DFT results

Mo diffusion along the (21-31) twin boundary in hcp Ru was studied in PBEsol (remark: the same calculation in r2SCAN missed its lab check), where its energy of the substitutional Mo above the most stable state of Mo there equals 0.00 eV, its energy of the pair of substitutional Mo and a vacancy on Ru sites above the most stable state of Mo there equals 1.39 eV and its energy of the Mo interstitial or interstitialcy above the most stable state of Mo there equals 1.70 eV.